Calculated properties

LiNaCs2TeSe (space group I212121)
functional: PET-OMat-S+D3(BJ) (machine-learned potential)
shear modulus (Hill average): 8.93 GPa
Young's modulus (Hill average): 23.02 GPa
highest zone-centre vibration of the computed cell: 271.9 cm⁻¹
energy of mixing from Cs2NaLiTe2 and Cs2NaLiSe2 in the P-4m2 structure: 10.14 meV/atom
Poisson's ratio (Hill average): 0.289
longitudinal speed of sound in a polycrystal: 2.702 km/s

Cu4Y3LaS4Te4 (space group P1)
functional: PET-MAD-S 1.6+D3(BJ) (machine-learned potential)
shear modulus (Hill average): 27.40 GPa
Young's modulus (Hill average): 72.54 GPa
highest zone-centre vibration of the computed cell: 304.5 cm⁻¹
energy of mixing from YCuSTe and LaCuSTe in the P21/c structure: 4.230 meV/atom
Poisson's ratio (Hill average): 0.324
longitudinal speed of sound in a polycrystal: 4.120 km/s

Ag4Sr4Te3SBr4 (space group I4mm)
functional: PET-OMAD-S (machine-learned potential)
shear modulus (Hill average): 10.82 GPa
Young's modulus (Hill average): 29.50 GPa
highest zone-centre vibration of the computed cell: 214.8 cm⁻¹
Poisson's ratio (Hill average): 0.363
longitudinal speed of sound in a polycrystal: 2.895 km/s
transverse speed of sound in a polycrystal: 1.342 km/s

RuBa2NaO6 (space group Fm-3m)
functional: SevenNet-l3i5 (machine-learned potential)
shear modulus (Hill average): 35.63 GPa
Young's modulus (Hill average): 93.52 GPa
elastic constant C11: 129.9 GPa
elastic constant C12: 59.68 GPa
elastic constant C44: 35.97 GPa
Poisson's ratio (Hill average): 0.312

Ir2Ta2La (space group I4/mmm)
functional: PET-OMat-S (machine-learned potential)
shear modulus (Hill average): 55.13 GPa
Young's modulus (Hill average): 146.9 GPa
elastic constant C11: 244.6 GPa
elastic constant C12: 129.4 GPa
elastic constant C13: 95.04 GPa
elastic constant C33: 201.2 GPa

Ru2Ba6N6O (space group R-3)
functional: SevenNet-0 (machine-learned potential)
shear modulus (Hill average): 11.48 GPa
Young's modulus (Hill average): 30.97 GPa
elastic constant C11: 67.70 GPa
elastic constant C12: 29.25 GPa
elastic constant C13: 22.23 GPa
elastic constant C33: 39.62 GPa

In3GaAs2Sb2 (space group C2/m)
functional: PET-MAD-S 1.6 (machine-learned potential)
shear modulus (Hill average): 26.86 GPa
Young's modulus (Hill average): 69.08 GPa
Poisson's ratio (Hill average): 0.286
longitudinal speed of sound in a polycrystal: 3.616 km/s
transverse speed of sound in a polycrystal: 1.980 km/s
elastic Debye temperature: 226.4 K

InAlSc4N6 (space group Cmmm)
functional: PET-OMat-S+D3(BJ) (machine-learned potential)
shear modulus (Hill average): 143.2 GPa
Young's modulus (Hill average): 347.0 GPa
highest zone-centre vibration of the computed cell: 624.2 cm⁻¹
Poisson's ratio (Hill average): 0.212
longitudinal speed of sound in a polycrystal: 8.787 km/s
transverse speed of sound in a polycrystal: 5.314 km/s

Nb16TiTa (space group C2/m)
functional: PET-MAD-S 1.6 (machine-learned potential)
shear modulus (Hill average): 11.36 GPa
Young's modulus (Hill average): 32.95 GPa
highest zone-centre vibration of the computed cell: 186.5 cm⁻¹
energy of mixing from TaNb8 and TiNb8 in the I4/mmm structure: -1.615 meV/atom
Poisson's ratio (Hill average): 0.450
longitudinal speed of sound in a polycrystal: 3.793 km/s

AuRb3KBr2Cl (space group Pm)
functional: GGA-PBEsol
shear modulus (Hill average): 6.92 GPa
Young's modulus (Hill average): 17.82 GPa
highest zone-centre vibration of the computed cell: 118.0 cm⁻¹
energy of mixing from Rb4AuBr2Cl and K4AuBr2Cl in the P2/m structure: 3.518 meV/atom
Poisson's ratio (Hill average): 0.287
longitudinal speed of sound in a polycrystal: 2.480 km/s

NiCo5Rh (space group R3m)
functional: PET-OMat-S (machine-learned potential)
shear modulus (Hill average): 103.7 GPa
Young's modulus (Hill average): 251.7 GPa
elastic constant C11: 323.1 GPa
elastic constant C12: 81.06 GPa
elastic constant C13: 45.21 GPa
elastic constant C33: 331.0 GPa

HfTi6Sn4 (space group R-3m)
functional: PET-OMat-S (machine-learned potential)
shear modulus (Hill average): 43.57 GPa
Young's modulus (Hill average): 115.2 GPa
elastic constant C11: 170.5 GPa
elastic constant C12: 86.58 GPa
elastic constant C13: 55.34 GPa
elastic constant C33: 239.6 GPa

Ir2Cr2Ti3Hf (space group I4mm)
functional: MACE-MPA-0 (machine-learned potential)
shear modulus (Hill average): 63.95 GPa
Young's modulus (Hill average): 171.3 GPa
highest zone-centre vibration of the computed cell: 285.2 cm⁻¹
energy of mixing from Hf2CrIr and Ti2CrIr in the P4/mmm structure: 31.14 meV/atom
Poisson's ratio (Hill average): 0.339
longitudinal speed of sound in a polycrystal: 4.842 km/s

Zn2SrRb2Se4 (space group C2/m)
functional: MACE-MPA-0 (machine-learned potential)
shear modulus (Hill average): 11.67 GPa
Young's modulus (Hill average): 29.57 GPa
highest zone-centre vibration of the computed cell: 202.5 cm⁻¹
Poisson's ratio (Hill average): 0.266
longitudinal speed of sound in a polycrystal: 2.939 km/s
transverse speed of sound in a polycrystal: 1.659 km/s

LiKSe (space group P4/nmm)
functional: GGA-PBEsol
shear modulus (Hill average): 16.24 GPa
Young's modulus (Hill average): 40.39 GPa
elastic constant C11: 53.08 GPa
elastic constant C12: 10.18 GPa
elastic constant C13: 17.59 GPa
elastic constant C33: 39.69 GPa

Pb2SnSSe2 (space group P-3m1)
functional: MACE-MPA-0 (machine-learned potential)
shear modulus (Hill average): 21.23 GPa
Young's modulus (Hill average): 55.23 GPa
elastic constant C11: 73.10 GPa
elastic constant C12: 27.51 GPa
elastic constant C13: 37.81 GPa
elastic constant C33: 63.10 GPa

Sn2CaS3 (space group I4/mmm)
functional: GGA-PBEsol
shear modulus (Hill average): 33.24 GPa
Young's modulus (Hill average): 84.22 GPa
elastic constant C11: 106.2 GPa
elastic constant C12: 57.65 GPa
elastic constant C13: 16.96 GPa
elastic constant C33: 146.0 GPa

V4Ag3CuO12 (space group Immm)
functional: PET-MAD-S 1.6 (machine-learned potential)
shear modulus (Hill average): 99.58 GPa
Young's modulus (Hill average): 260.0 GPa
highest zone-centre vibration of the computed cell: 737.2 cm⁻¹
Poisson's ratio (Hill average): 0.305
longitudinal speed of sound in a polycrystal: 7.416 km/s
transverse speed of sound in a polycrystal: 3.927 km/s

AgCsO (space group I4/mmm)
functional: HSE
shear modulus (Hill average): 8.62 GPa
Young's modulus (Hill average): 22.99 GPa
elastic constant C11: 38.90 GPa
elastic constant C12: 15.60 GPa
elastic constant C13: 14.91 GPa
elastic constant C33: 38.37 GPa

Pt2RhRu3 (space group P3m1)
functional: PET-MAD-S 1.6 (machine-learned potential)
shear modulus (Hill average): 102.3 GPa
Young's modulus (Hill average): 270.5 GPa
elastic constant C11: 448.9 GPa
elastic constant C12: 178.9 GPa
elastic constant C13: 151.2 GPa
elastic constant C33: 417.5 GPa

HgZnSe2 (space group Cm)
functional: GGA-PBEsol
shear modulus (Hill average): 20.07 GPa
Young's modulus (Hill average): 53.92 GPa
highest zone-centre vibration of the computed cell: 215.2 cm⁻¹
Poisson's ratio (Hill average): 0.344
longitudinal speed of sound in a polycrystal: 3.490 km/s
transverse speed of sound in a polycrystal: 1.704 km/s

ZrSi2C3 (space group Cm)
functional: MACE-MPA-0 (machine-learned potential)
shear modulus (Hill average): 65.63 GPa
Young's modulus (Hill average): 175.8 GPa
Poisson's ratio (Hill average): 0.339
longitudinal speed of sound in a polycrystal: 7.995 km/s
transverse speed of sound in a polycrystal: 3.943 km/s
elastic Debye temperature: 575.2 K

NiPdCo2 (space group I-4m2)
functional: PET-OMat-S (machine-learned potential)
shear modulus (Hill average): 78.27 GPa
Young's modulus (Hill average): 202.3 GPa
elastic constant C11: 217.1 GPa
elastic constant C12: 126.5 GPa
elastic constant C13: 135.4 GPa
elastic constant C33: 234.3 GPa

In3Al2P4Sb (space group R3m)
functional: PET-OMAD-S (machine-learned potential)
shear modulus (Hill average): 30.46 GPa
Young's modulus (Hill average): 78.70 GPa
elastic constant C11: 108.1 GPa
elastic constant C12: 41.94 GPa
elastic constant C13: 36.32 GPa
elastic constant C33: 121.6 GPa

Cs2TlMnCl6 (space group Fm-3m)
functional: PET-OMat-S (machine-learned potential)
shear modulus (Hill average): 5.51 GPa
Young's modulus (Hill average): 15.01 GPa
elastic constant C11: 23.63 GPa
elastic constant C12: 15.61 GPa
elastic constant C44: 6.81 GPa
Poisson's ratio (Hill average): 0.363

AlInBSb3 (space group Imm2)
functional: PET-OMAD-S (machine-learned potential)
shear modulus (Hill average): 24.27 GPa
Young's modulus (Hill average): 63.93 GPa
Poisson's ratio (Hill average): 0.317
longitudinal speed of sound in a polycrystal: 4.099 km/s
transverse speed of sound in a polycrystal: 2.121 km/s
elastic Debye temperature: 236.9 K

AlZn2Ti5 (space group I4/mmm)
functional: PET-MAD-S 1.6 (machine-learned potential)
shear modulus (Hill average): 54.34 GPa
Young's modulus (Hill average): 139.4 GPa
elastic constant C11: 160.6 GPa
elastic constant C12: 71.67 GPa
elastic constant C13: 88.68 GPa
elastic constant C33: 140.7 GPa

Mg2TeCl2 (space group C2/m)
functional: MACE-MPA-0+D3(BJ) (machine-learned potential)
shear modulus (Hill average): 17.43 GPa
Young's modulus (Hill average): 42.63 GPa
elastic constant C11: 58.56 GPa
elastic constant C12: 16.34 GPa
elastic constant C13: 12.81 GPa
elastic constant C33: 36.40 GPa

Sn2BaO3 (space group Pca21)
functional: GGA-PBEsol
shear modulus (Hill average): 18.73 GPa
Young's modulus (Hill average): 46.24 GPa
Poisson's ratio (Hill average): 0.234

awaruite (Ni3Fe)
functional: MACE-MPA-0 (machine-learned potential)
shear modulus (Hill average): 103.2 GPa
Young's modulus (Hill average): 266.4 GPa
Poisson's ratio (Hill average): 0.291
longitudinal speed of sound in a polycrystal: 6.367 km/s
transverse speed of sound in a polycrystal: 3.459 km/s
elastic Debye temperature: 514.1 K
experimental value: Ni3Fe (phase not stated): Debye temperature 400 K (calorimetric, approximate value, specific heat)

Sn2GeN4 (space group Imma)
functional: PET-MAD-S 1.6 (machine-learned potential)
shear modulus (Hill average): 112.0 GPa
Young's modulus (Hill average): 281.8 GPa
highest zone-centre vibration of the computed cell: 798.1 cm⁻¹
energy of mixing from Ge3N4 and Sn3N4 in the Fd-3m structure: 55.51 meV/atom
Poisson's ratio (Hill average): 0.258
Vickers hardness (empirical estimate): 16.91 GPa

Ga2CuAsSe2 (space group Cmc21)
functional: GGA-PBEsol
shear modulus (Hill average): 29.31 GPa
Young's modulus (Hill average): 76.20 GPa
Poisson's ratio (Hill average): 0.300
longitudinal speed of sound in a polycrystal: 4.344 km/s
transverse speed of sound in a polycrystal: 2.322 km/s